Ge7C (space group Amm2), +1.6% biaxial strain in the (001) plane, other dimensions held | hybrid DFT (HSE06) | density of electronic states g(E) within roughly 0.2 eV on either side of the Fermi level: 0.067 states/eV per atom | strain energy per atom: 6.071 meV/atom | average in-plane stress (tensile positive): 2.889 GPa
AgZn3InTe5 (space group P1) | MACE-MPA-0 (machine-learned potential) | volume per atom: 31.8 Å3/atom
VRu2Si (vanadium ruthenium silicide) (space group Fm-3m), at 2.5 GPa | DFT (PBEsol) (remark: not the ground state; without LO-TO splitting) | highest-frequency Γ mode without LO–TO splitting: 308 cm^-1
Cu2GaAlTe2Se2 (space group C2) | DFT (PBEsol) (remark: without LO-TO splitting) | highest-frequency Γ mode without LO–TO splitting: 325 cm^-1
VAu3 (space group Pm-3m) | SevenNet-l3i5 (machine-learned potential) | VRH shear modulus G: 30.78 GPa | aggregate Young's modulus Y (VRH): 84.90 GPa | C11: 146.9 GPa | C12: 102.3 GPa | C44: 38.18 GPa | VRH Poisson's ratio: 0.379
intermetallic Ti2Rh (space group I4/mmm), -2.4% biaxial strain in the (001) plane | hybrid DFT (HSE06) | volume per atom: 14.7 Å3/atom
intermetallic Mg4AuCu (space group I422) | DFT (r2SCAN) | volume per atom: 18.9 Å3/atom
Cs2CdZnF6 (cesium cadmium zinc fluoride) (space group Fm-3m) | DD-RSH-CAM | computed band gap: 9.39 eV
alpha-AlF3 (space group R-3c) | DFT (r2SCAN) | formation energy per atom: -3.90 eV/atom [measured: formation enthalpy = -356 kcal/mol (298 K)]
intermetallic YRhNi2 (space group C2/m) | DFT (PBEsol) | volume per atom: 14.5 Å3/atom
HfRuI6 (hafnium ruthenium iodide) (space group P-31m) | rVV10 | volume per atom: 35.7 Å3/atom
B2NP (space group P-4m2), +0.8% biaxial strain in the (001) plane | DFT (PBEsol) | cell parameter a: 2.909 Å | c-axis length: 4.119 Å | ρ_calc: 3.173 g/cm3 | average nearest-neighbor distance: 1.736 Å | shortest N–neighbor distance in the first coordination shell: 1.684 Å | distance from nitrogen to the furthest atom in its first coordination sphere: 1.684 Å